First-principles data

molybdenum hemicarbide (Mo2C) in Pbcn, Mg_Mo / r2SCAN meta-GGA / QTAIM atomic charge q(Mg): 1.64 e / μ(Mg): 0 μ_B / defect relaxation volume: 1.1 Å3 / shortest magnesium-carbon distance: 2.16 angstrom